r2SCAN ΔSCF on r2SCAN+rVV10 geometries predicts that a surface Ru atom (bonded to H, 6 Al and 4 Ru; level with the adsorbate-free surface's top heavy atom) beside reacted SiH2 (split into SiH (on Ru) and H (on Ru)) on clean RuAl(110) (adsorbate coverage of 1.00 per nm²) (remark: its lab check passed, but had no case like this; other products may be lower) has a core-level Ru 3d5/2 binding-energy shift (relative to the substrate's own line) of -0.07 eV, an initial-state part of the Ru 3d5/2 shift (relative to the substrate's own line) of 0.05 eV and a final-state (screening) part of the Ru 3d5/2 shift (relative to the substrate's own line) of -0.12 eV.